Calculated properties

| Compound | Space group | Functional | Remark | Highest zone-center phonon frequency [cm⁻¹] | expt. |
|---|---|---|---|---|---|
| SrCa2Sc6O12 | #147 | r2SCAN meta-GGA | has imaginary modes; without LO-TO splitting | 663 | - |
| L12 Pt3Sn | Pm-3m | r2SCAN meta-GGA | has imaginary modes; without LO-TO splitting | 171 | - |
| Na3Gd(BO3)2 | #14 | r2SCAN meta-GGA | without LO-TO splitting | 1351 | - |
| β-BiFeO3 | - | r2SCAN+U | has imaginary modes; without LO-TO splitting | 616 | BiFeO3 (R3c): highest zone-centre phonon = 598.84 cm⁻¹ (E mode, highest Raman-active mode) |
| Ca2V2O7 | #2 | r2SCAN meta-GGA | without LO-TO splitting | 945 | - |
| C54 RuAl2 | - | r2SCAN meta-GGA | without LO-TO splitting | 476 | - |
| BaBiO2Cl | #63 | r2SCAN meta-GGA | without LO-TO splitting | 563 | - |
| SmMn(SeO3)2Cl | #2 | r2SCAN+U | without LO-TO splitting | 861 | - |
| Ca2BiInO6 | #148 | r2SCAN meta-GGA | without LO-TO splitting | 658 | - |
| CaYAgSe3 | #11 | r2SCAN+rVV10 | without LO-TO splitting | 214 | - |
| BiScO3 | #62 | r2SCAN meta-GGA | without LO-TO splitting | 619 | - |
| SrRuTaO6 | #149 | r2SCAN meta-GGA | without LO-TO splitting | 734 | - |